First-principles data

digenite (Cu9S5) (r2SCAN-optimized geometry) was studied in HSE06 + Boltzmann transport with a constant mean free path (remark: not checked against measurements), where its transverse orbital magnetoresistance Δρ/ρ (averaged over three axes, with field times mean free path at 100 T nm) equals 2.8 %, its transverse orbital magnetoresistance Δρ/ρ (averaged over three axes, with field times mean free path at 1000 T nm) equals 73 %, its longitudinal orbital magnetoresistance Δρ/ρ (averaged over three axes, with field times mean free path at 100 T nm) equals 2.3 % and its longitudinal orbital magnetoresistance Δρ/ρ (averaged over three axes, with field times mean free path at 1000 T nm) equals 38 %.
LuNiGa4 (Cmcm, orthorhombic) (r²SCAN geometry, a < c < b setting) was studied in PBEsol + Boltzmann transport with a constant mean free path (remark: not checked against measurements), where its transverse orbital magnetoresistance Δρ/ρ (averaged over three axes, with field times mean free path at 100 T nm) equals 2.8 %, its transverse orbital magnetoresistance Δρ/ρ (averaged over three axes, with field times mean free path at 1000 T nm) equals 57 %, its longitudinal orbital magnetoresistance Δρ/ρ (averaged over three axes, with field times mean free path at 100 T nm) equals 1.7 % and its longitudinal orbital magnetoresistance Δρ/ρ (averaged over three axes, with field times mean free path at 1000 T nm) equals 26 %.